Compound  Functional  Remark  Result
LaGaO3 (110) [Pnma] covered by Ta2N (10-10) [P-31m]  r2SCAN+rVV10  this method failed a lab check: work of separation  interfacial work of separation 2.76 J/m²
BAs (110) [F-43m] covered by GdNbO4 (110) [C2/c]  r2SCAN+rVV10  -  interfacial work of separation 0.87 J/m²; minimum interfacial distance 1.44 angstrom; dipole potential step across the interface -1.48 eV
P63/mcm Sc5Si3(10-10) on R-3m AgScO2(0001)  r2SCAN+rVV10  this method failed a lab check: work of separation  interfacial work of separation 3.07 J/m²
TiSi2 (010) [Cmcm] covered by NbN (100) [Fm-3m]  r2SCAN+rVV10  -  interfacial work of separation 2.83 J/m²; minimum interfacial distance 1.84 angstrom; work function difference (NbN minus TiSi2) -0.95 eV
CaMoO4 (001) [I41/a] covered by C (0001) [P63/mmc]  r2SCAN+rVV10  this method failed a lab check: work of separation  interfacial work of separation 0.27 J/m²
La2O2Te (102) [I4/mmm] covered by ScPt3 (100) [Pm-3m]  r2SCAN+rVV10  this method failed a lab check: work of separation  interfacial work of separation 1.43 J/m²
Pmn21 Te2SO7(010) on P42/mnm GeO2(100)  r2SCAN+rVV10  -  interfacial work of separation 0.25 J/m²; minimum interfacial distance 2.20 angstrom; dipole potential step across the interface -1.30 eV
InVO4 (011) [Cmcm] covered by ZnSnP2 (100) [I-42d]  r2SCAN+rVV10  -  interfacial work of separation 1.09 J/m²; minimum interfacial distance 1.96 angstrom; dipole potential step across the interface -0.81 eV